Calculated properties

We ran r²SCAN on an In atom (bonded to 5 O; to 6 O without the defect; 2.15 Å from the defect) at an O vacancy holding one H (charge +1; as H on metal; the missing O was bonded to 2 In and 2 Ga; nearest metals Ga at 1.9 Å, In at 2.2 Å, Ga at 2.6 Å, In at 2.8 Å and In at 3.5 Å) in amorphous InGaZnO4 (cooled at 270 K/ps) (remark: not checked against measurements; a learned potential made the glass; without the cell's charged background, about 0.2 eV higher per unit of positive charge; with the core hole its sign may differ) and found that its initial-state In 1s binding-energy shift (relative to its element's mean in the defect-free film) is 0.09 eV and its initial-state In 1s binding-energy shift (relative to the same atom without the defect) is 0.32 eV.